First-principles data

| compound | space group | system | functional | mean atomic volume [Å^3/atom] |
|---|---|---|---|---|
| Ba₂KSbO₅ | Immm | - | SevenNet-l3i5 (machine-learned potential) | 18.3 |
| Ti2Zr4B3C | C2 | - | TM | 15.2 |
| Al₂GaInO₆ | R3m | - | MACE-MPA-0 (machine-learned potential) | 10.7 |
| AuBa₂N | R-3m | - | GGA-PBEsol | 26.9 |
| BeCs₂O₂ | I4/mmm | - | HSE | 24.7 |
| SrSnSb2O8 | C2/m | - | GGA-PBEsol | 15.1 |
| Pd₂Rb₃KH₄ | Amm2 | under uniaxial strain of -0.8% in the [010] direction | GGA-PBEsol | 22.1 |
| ZrIr2SSe5 | Cm | - | r2SCAN+rVV10 | 21.4 |